DFT results

crystal & case & functional & remark & areal number density of film Ba to electrode Ru contacts [per nm²] & shortest Ba(film)–Ru(electrode) distance [angstrom] & ⟨d⟩ of Ba(film)–Ru(electrode) contacts [angstrom] & areal number density of film Ba to electrode Sr contacts [per nm²] & shortest Ba(film)–Sr(electrode) distance [angstrom] & ⟨d⟩ of Ba(film)–Sr(electrode) contacts [angstrom] \\
\hline
short-circuited SrRuO3/BaTiO3/SrRuO3 (001) capacitor with a tetragonal P4mm film and RuO2-terminated electrodes & 17 cation planes thick, ending in BaO, cubic perovskite SrRuO3 strained to fit the film, abrupt single-domain model, with Ca in place of all the outermost cations at its top interface, polarized toward the top interface, at the interface that the polarization points away from & r²SCAN+rVV10 & not checked against measurements & 25.4 & 3.45 & 3.45 & 6.4 & 3.96 & 3.96 \\